V2Fe3Si (space group P63/mmc) was studied in r²SCAN, where its near-Fermi-level density of states (DOS, window half-width ≈ 0.4 eV) equals 0.731 states/eV per atom, its spin polarization ratio near the Fermi energy equals 37.41 % and its maximum local spin moment equals 2.040 μB.
Within OFR2, ordered Hf0.75Zr0.25N (space group C2/c) is found to have a near-Fermi-level density of states (DOS, window half-width ≈ 0.4 eV) of 0.303 states/eV per atom.
Within GGA-PBEsol, Cs4Rb2SbBi (space group P-6m2) is found to have a near-Fermi-level density of states (DOS, window half-width ≈ 0.4 eV) of 0.665 states/eV per atom.
Within GGA-PBEsol, MoIrSi (space group Pnma) is found to have a near-Fermi-level density of states (DOS, window half-width ≈ 0.4 eV) of 0.711 states/eV per atom.
Within GGA-PBEsol, gallium-site silicon (Si_Ga) (site 1 of 2) in Cu11Ga3 (space group Pm) (1 in 6) is found to have a near-Fermi-level density of states (DOS, window half-width ≈ 0.4 eV) of 0.296 states/eV per atom.
Within HSE06, a neutral C interstitial in CaAu2Zn5 (space group Immm) (24-atom cell) is found to have a near-Fermi-level density of states (DOS, window half-width ≈ 0.4 eV) of 0.287 states/eV per atom.
Within GGA-PBEsol, a neutral missing zinc atom (V_Zn) in CuZnRhO4 (space group Imma) (28-atom cell) is found to have a near-Fermi-level density of states (DOS, window half-width ≈ 0.4 eV) of 0.645 states/eV per atom.
Zr3RhCu2Al3 (space group P31m) was studied in AM05, where its near-Fermi-level density of states (DOS, window half-width ≈ 0.4 eV) equals 0.795 states/eV per atom.
A neutral yttrium-on-palladium antisite defect (Y_Pd) (3-fold site) in Y2Pd6P3 (space group P31m) (33-atom cell) was studied in r²SCAN, where its near-Fermi-level density of states (DOS, window half-width ≈ 0.4 eV) equals 0.417 states/eV per atom.
Within HSE06, a neutral Ni-on-Al antisite in Y3PdNiCuAl3 (space group P3) (27-atom cell) is found to have a near-Fermi-level density of states (DOS, window half-width ≈ 0.4 eV) of 0.545 states/eV per atom.
Iridium-site cobalt (Co_Ir) in CrFe4Ir (space group F-43m) (1 in 4) was studied in SCAN+rVV10, where its near-Fermi-level density of states (DOS, window half-width ≈ 0.4 eV) equals 0.775 states/eV per atom, its spin polarization ratio near the Fermi energy equals 15.82 %, its total spin magnetic moment of the cell equals 60.33 μB and its maximum local spin moment equals 3.035 μB.
Within HSE06, Zr substituting for Ca (next to 4 Au and 3 Pt) in Ca2PtAu (space group Amm2) (1 in 12) is found to have a near-Fermi-level density of states (DOS, window half-width ≈ 0.4 eV) of 0.358 states/eV per atom.
Within optB88-vdW, a neutral missing magnesium atom (V_Mg) (4-fold site) in Mg5Ga4Al4 (space group P-1) (26-atom cell) is found to have a near-Fermi-level density of states (DOS, window half-width ≈ 0.4 eV) of 0.429 states/eV per atom.
Within r²SCAN, Ta3CuPd (space group Fmm2) is found to have a near-Fermi-level density of states (DOS, window half-width ≈ 0.4 eV) of 0.655 states/eV per atom and an excess enthalpy over a mechanical mixture of I4/mmm Ta3Pd2 and I4/mmm Ta3Cu2 of -26.41 meV/atom.
Within GGA-PBEsol, a neutral Cu-on-Co antisite (next to 2 Ag, 4 Co and 6 Cu) in Co3Ag2Cu3 (space group Cm) (24-atom cell) is found to have a near-Fermi-level density of states (DOS, window half-width ≈ 0.4 eV) of 0.981 states/eV per atom, a spin polarization ratio near the Fermi energy of -66.58 %, a total spin magnetic moment of the cell of 13.2 μB and a maximum local spin moment of 1.691 μB.
Within LDA, U2Co3Si (space group P6_3/mmc) is found to have a near-Fermi-level density of states (DOS, window half-width ≈ 0.4 eV) of 1.534 states/eV per atom and a maximum local spin moment of 0.000 μB.
Within r²SCAN, Ba2CuSn3 (space group Fmmm) is found to have a near-Fermi-level density of states (DOS, window half-width ≈ 0.4 eV) of 0.341 states/eV per atom.
Within HSE06, palladium-site iron (Fe_Pd) in TiPd2 (space group I4/mmm) (1 in 18) is found to have a near-Fermi-level density of states (DOS, window half-width ≈ 0.4 eV) of 0.445 states/eV per atom, a spin polarization ratio near the Fermi energy of -1.61 %, a total spin magnetic moment of the cell of 2.603 μB and a maximum local spin moment of 3.207 μB.
Within GGA-PBEsol, In substituting for Si in Mo6GaSi (space group Pm-3) (1 in 4) is found to have a near-Fermi-level density of states (DOS, window half-width ≈ 0.4 eV) of 0.477 states/eV per atom.
La2RhPtZn4 (space group Amm2) was studied in vdW-DF2, where its near-Fermi-level density of states (DOS, window half-width ≈ 0.4 eV) equals 0.483 states/eV per atom.
Within N12, nickel-site gallium (Ga_Ni) in PdNiGe (space group P4/nmm) (1 in 8) is found to have a near-Fermi-level density of states (DOS, window half-width ≈ 0.4 eV) of 0.425 states/eV per atom.
A neutral W vacancy (site 1 of 2) in TiW3N4 (space group Imm2) (32-atom cell) was studied in optB88-vdW, where its near-Fermi-level density of states (DOS, window half-width ≈ 0.4 eV) equals 0.257 states/eV per atom.
Within GGA-PBEsol, a neutral yttrium-on-ruthenium antisite defect (Y_Ru) in YRuSi (space group P4/nmm) (24-atom cell) is found to have a near-Fermi-level density of states (DOS, window half-width ≈ 0.4 eV) of 0.714 states/eV per atom.
Within HISS, a neutral tungsten-on-niobium antisite defect (W_Nb) in TiNbWAl (space group F-43m) (32-atom cell) is found to have a near-Fermi-level density of states (DOS, window half-width ≈ 0.4 eV) of 0.467 states/eV per atom.